Ti substituting for Cu in T′-La2CuO4 (I4/mmm) (1 in 5) was studied in r2SCAN, where its density of states within about 0.4 eV of the Fermi level equals 0.111 states/eV per atom, its spin polarisation near the Fermi level equals 9.90 %, its net spin moment of the cell equals 1.958 μB and its largest spin moment on one atom equals 0.553 μB.